DFT results

SrHfPb2O6 (#216) was studied in GAM (remark: doubtful), where its mh* (harmonic average over directions) equals 1.576 m_e. Within DFT-PBEsol, Mg2NiGaO6 (#146) (same cell size and shape as Mg2PtGaO6) is found to have a net magnetic moment μ of 0.10 μB/atom. Within DFT (r2SCAN), Cr2Fe (#69) is found to have a net magnetic moment μ of 0.71 μB/atom. WRhCoCu (#216) (same cell size and shape as NbRhCoCu) was studied in hybrid DFT (HSE06), where its net magnetic moment μ equals 0.27 μB/atom.